DFT results

AuCuCs2S2 (010) surface [C2/m] by r2SCAN+rVV10 -> surface energy 0.28 J/m2
TlIrHf4 (103) surface [P4/mmm] by r²SCAN -> surface energy 1.56 J/m2
SnZrPt2 (111) surface [Fm-3m], alternative termination by r²SCAN (remark: perhaps lowered by a distortion) -> surface energy 1.09 J/m2
PaC [Cmcm], (010) surface by r2SCAN+rVV10 -> surface energy 0.94 J/m2